Calculated properties

crystal  space group  case  method  remark  result
ordered LiTa0.5Nb0.5O3  No. 146  lead on the lithium site (PbLi) (site 1 of 2), 1 out of 8  PBE  doubtful  net spin moment of the cell 0.180 μB; largest spin moment on one atom 0.034 μB
CdBe4S3Se2  R3m  neutral Be-on-S antisite (site 1 of 3), 40-atom cell  B3LYP  doubtful  net spin moment of the cell 2 μB